DFT results

| Compound | Symmetry | Case | Method | Remark | Result |
|---|---|---|---|---|---|
| NiFe | R-3m | neutral Ni-on-Fe antisite, 32-atom cell, Ni-rich | LDA | doubtful: it includes the strain energy of another functional's geometry | ΔE_f -0.03 eV |
| lautite (CuAsS) | - | Co at the Cu position (CoCu), 1 in 8 | MACE-MPA-0 (machine-learned potential) | - | substitution energy 0.40 eV |